- SnMg$_2$GeO$_6$ in No. 146, (11-20)-plane biaxial strain: +1%: rigid-ion Morse (force field) V/N 10.5 Å³ per atom
- MoW in No. 65: DFT-r2SCAN V/N 15.8 Å³ per atom